Simulation summary

r2SCAN run on BaInTeO6 (space group P312), (11-20) surface, 8.2 Å film finished: density of electronic states g(E) within roughly 0.2 eV on either side of the Fermi level = 1.026 states/eV per atom
HSE06 run on hexagonal AlNNbTi (space group P-6m2) finished: density of electronic states g(E) within roughly 0.2 eV on either side of the Fermi level = 0.350 states/eV per atom
HSE06 run on Cu4NiPd, thin film exposing the (110) face, ~9 Å thick, outermost Cu replaced by Au finished: density of electronic states g(E) within roughly 0.2 eV on either side of the Fermi level = 0.315 states/eV per atom
LDA run on rhombohedral Co2Ni4Pd (space group R-3m) finished: density of electronic states g(E) within roughly 0.2 eV on either side of the Fermi level = 1.359 states/eV per atom, spin polarisation near the Fermi level = -74.09 %, highest spin moment of any atom = 1.710 Bohr magnetons
r2SCAN+rVV10 run on tetragonal As2AuPdSr (100) surface (space group P4/nmm), 8.9 Å slab finished: density of electronic states g(E) within roughly 0.2 eV on either side of the Fermi level = 0.375 states/eV per atom
r2SCAN run on trigonal AuCo2CuSn4 (10-10) surface (space group P-3m1), 10.5 Å slab finished: density of electronic states g(E) within roughly 0.2 eV on either side of the Fermi level = 0.696 states/eV per atom
HSE06 run on orthorhombic AlIn6Mg5 (001) surface (space group Immm), 6.8 Å slab finished: density of electronic states g(E) within roughly 0.2 eV on either side of the Fermi level = 0.501 states/eV per atom
r2SCAN run on monoclinic Fe5PdPt4 (110) surface (space group P2/m), 9.2 Å slab (remark: doubtful: the cells may differ in a second way, such as a distortion that only some of them made, so their differences needn't come from the stated change) finished: density of electronic states g(E) within roughly 0.2 eV on either side of the Fermi level = 0.561 states/eV per atom, spin polarisation near the Fermi level = -58.71 %, highest spin moment of any atom = 3.511 Bohr magnetons